gas-phase DEA channel TiCl3(NH2) + e⁻ → TiCl3⁻ + NH2 by ωB97M-V//ωB97X-D3(BJ) (remark: not checked against measurements; unsure, as CCSD(T) disagrees) → thermodynamic threshold energy at 0 K 1.02 eV
isolated neutral Si–Ar atom pair, lowest electronic state found, the interaction energy over the bare nuclei's repulsion by scalar-relativistic r²SCAN (remark: not checked against measurements) → screening function at r = 0.15 Å 0.377, screening function at r = 0.2 Å 0.290, screening function at r = 0.25 Å 0.228, screening function at r = 0.3 Å 0.186, screening function at r = 0.35 Å 0.157, screening function at r = 0.4 Å 0.131
NaAuIn2 (Cmcm), r2SCAN structure, axes a < c < b by r²SCAN → ballistic-limit conductance per cross-sectional area, current crossing the (001) plane 0.475 ×10¹⁵ S/m², ballistic-limit conductance per cross-sectional area, current crossing the (100) plane 0.465 ×10¹⁵ S/m², ballistic-limit conductance per cross-sectional area, current crossing the (010) plane 0.313 ×10¹⁵ S/m², ballistic-limit conductance per cross-sectional area, current crossing the (110) plane 0.443 ×10¹⁵ S/m², ballistic-limit conductance per cross-sectional area, current crossing the (101) plane 0.452 ×10¹⁵ S/m², ballistic-limit conductance per cross-sectional area, current crossing the (011) plane 0.420 ×10¹⁵ S/m²
InGaZnO4 (space group R3m) with 6.25% W substitution on the In sublattice (7.7×10²⁰ cm⁻³), crystal with Ga and Zn in separate layers, periodic array of neutral dopants, at the undoped r2SCAN lattice, site symmetry 3m, no spin-orbit coupling by r²SCAN (remark: not checked against measurements; dopant states pin the Fermi level, so the carrier count is an estimate) → rigid-band EF − E_CBM of the pure host at equal electron concentration 0.719 eV, g(EF) of the undoped host in the rigid-band model at equal electron concentration 1e+21 per eV per cm³
MoOCl4* → MoOCl3* + Cl* on Mo(110) precovered with 5.3 Cl/nm², 1.12 nm² cell by RPBE//rev-vdW-DF2 (remark: the layer rearranges into a higher form than its reference, and a lower one may exist; the clean surface's value is doubtful) → change in transition-state energy from the clean surface, with both energies relative to the gas 2.47 eV
O-covered TiN(111) (1 ML O in the sites the next N layer would occupy), 1/3 of the O carrying H, reaction O-H* + MoO2Cl2 → O-MoOCl2(OH)*, 0.93 nm² cell by r²SCAN+rVV10 → partial charge of the reacting H atom at the transition state from Bader analysis 0.66 e, partial charge of the reacting Mo atom at the transition state from Bader analysis 2.35 e
adsorbate-free Ru (0001) facet, surface Ru atom (bonded to 9 Ru, and to O of the adsorbate; level with the adsorbate-free surface's top heavy atom; one of 2 alike) beside intact adsorbed SO2, coverage 0.99 per nm² by r²SCAN+rVV10 → d_min(Ru–Ru) 2.57 angstrom, length of the longest ruthenium–ruthenium bond 2.77 angstrom, d(Ru–O_ads) 2.08 angstrom
YNi2Ge2 (I4/mmm) by RPBE (remark: not checked against measurements) → electron-phonon coupling constant λ 0.434, transport electron-phonon coupling constant λtr along a 0.514, c-axis transport electron–phonon coupling constant 0.423, logarithmic mean phonon energy, ω_log 11.9 meV
Al on Ti's site in a stack of amorphous HfO2 between Ti3AlC(001) electrodes, in the electrode's outer plane at interface 1, at a site bonded to 4 Al + 1 C + 1 O, 7.2×10¹³ per cm² by GGA-PBEsol (remark: one site in one model; the oxide holds a little charge at the Fermi level; only its sign was checked against measurements) → shift of the metal/oxide barrier for electrons (positive toward higher effective work function) -0.03 eV
binding of F⁻ to [YF2(H2O)6]⁺ in water to give [YF3(H2O)4] and 2 H2O by LC-ωPBE-D3(BJ)/SMD//B3LYP-D4 with no outer waters (remark: the same calculation in ωB97M-V/SMD missed its lab check; the method's mean absolute error on like measurements is 8.8 log units) → log₁₀ K_bind (25 °C) 15.2
monoclinic (P21/c) ZrO2 with Gd on 6.25% of the cation sites and compensating vacancies on 1.56% of the O sites, clamped to the polar phase's (111) plane at +1% biaxial strain, in its own lowest orientation, one quasi-random Zr30Gd2O63 cell by r²SCAN+rVV10 → average volume per cation 34.00 Å3, average biaxial film stress σf (compressive negative) -4.7 GPa
gas-phase reaction MoOBr3 + H2 → Mo(O)HBr2 + HBr by transition-state theory on ωB97M-V//PBE0-D3(BJ) (remark: not checked against measurements) → common logarithm of the pseudo-unimolecular rate constant in s⁻¹ at 200 °C with the co-reactant at 100 Pa -6.8, common logarithm of the pseudo-unimolecular rate constant in s⁻¹ at 300 °C with the co-reactant at 100 Pa -4.9, common logarithm of the pseudo-unimolecular rate constant in s⁻¹ at 400 °C with the co-reactant at 100 Pa -3.5
single As-for-Rh substitution in the uppermost atomic plane of Rh(111) by rev-vdW-DF2 → z(As) − z(top atoms of clean surface) 0.01 angstrom, Δr(As) relative to the lattice site 0.01 angstrom, closest arsenic–rhodium contact distance 2.67 angstrom, Bader charge on As 0.07 e, largest host-lattice atomic displacement u_max 0.02 angstrom
gaseous BF3(NCMe), name: (acetonitrile)trifluoroboron by B2GP-PLYP-D3(BJ)//ωB97X-D3(BJ) (remark: not checked against measurements) → adiabatic IE to a weakly bound cationic complex of fragments 12.13 eV, adiabatic EA 0.61 eV, anion VDE 2.38 eV
baddeleyite-type hafnia, Ni substitutional on Hf, net spin 2 μB at charge -2 and 1 μB at charge -3 by DD-r²SCAN (remark: the carrier changes its orbital on the way; one vibration describes it poorly; from an extrapolated curve; such barriers missed their lab check, and real ones can be far lower) → Marcus barrier for electron capture in charge state -2 0.25 eV
4H-silicon carbide, Si vacancy, on the quasi-cubic site of Si, net spin 2 μB at charge -2 and 1 μB at charge -3 by r²SCAN → mass-weighted lattice relaxation ΔQ between the -2 and -3 charge states 0.64 amu^½ Å, largest atom displacement on changing charge state, -2/-3 0.06 angstrom